Computed values

crystal & symmetry & case & functional & remark & result \\
\hline
Al3 Cu2 Hf1 Ni1 Sc2 & Cm, No. 8 & neutral V$_\text{Sc}$ defect, simulation box of 27 atoms & hybrid DFT (HSE06) & - & density of states within about 0.4 eV of the Fermi level 0.443 states/eV per atom \\
Pt3 Se6 Te2 V1 & P$\bar{3}$m1, No. 164 & - & rVV10 & - & density of states within about 0.4 eV of the Fermi level 0.495 states/eV per atom; spin polarisation near the Fermi level 47.57 %; largest spin moment on one atom 1.648 μB \\
Au1 In1 Sn1 & P4$_{2}$/mmc, No. 131 & - & v2-sregTM & - & density of states within about 0.4 eV of the Fermi level 0.344 states/eV per atom \\
Cu4 Na1 Se4 & P$\bar{3}$m1, No. 164 & - & AM05 & - & density of states within about 0.4 eV of the Fermi level 0.283 states/eV per atom \\
In3 Te4 & R$\bar{3}$m, No. 166 & - & mBEEF & - & density of states within about 0.4 eV of the Fermi level 0.229 states/eV per atom \\
Pd5CuIn2 & Pbam & neutral Pd vacancy (site 3 of 3), 32-atom cell & HSEsol & - & density of states within about 0.4 eV of the Fermi level 0.244 states/eV per atom \\
Ag2 Zr1 & I4/mmm, No. 139 & - & WC & - & density of states within about 0.4 eV of the Fermi level 0.551 states/eV per atom \\
Co1 H6 La1 Sr1 & F$\bar{4}$3m, No. 216 & - & vdW-DF2 & - & density of states within about 0.4 eV of the Fermi level 0.321 states/eV per atom; spin polarisation near the Fermi level 16.90 %; largest spin moment on one atom 0.682 μB \\
C8 Hf2 Mo3 Ta3 & P1, No. 1 & neutral Mo$_\text{Ta}$ defect (site 2 of 3), simulation box of 32 atoms & DFT-PBEsol & doubtful: the cell isn't fully relaxed & density of states within about 0.4 eV of the Fermi level 0.323 states/eV per atom \\
Al3 Ga5 N7 P1 & Cm, No. 8 & - & DFT-PBEsol & - & density of states within about 0.4 eV of the Fermi level 0.020 states/eV per atom \\
B3 Nb2 Zr2 & C2/m, No. 12 & - & DFT (r2SCAN) & - & density of states within about 0.4 eV of the Fermi level 0.379 states/eV per atom; shear modulus (Hill average) 104.0 GPa; Young's modulus (Hill average) 257.5 GPa; Poisson's ratio (Hill average) 0.237; longitudinal speed of sound in a polycrystal 6.896 km/s; transverse speed of sound in a polycrystal 4.046 km/s \\
Au2 Ca3 Sr4 & C2/m, No. 12 & - & DFT-PBEsol & - & density of states within about 0.4 eV of the Fermi level 0.979 states/eV per atom \\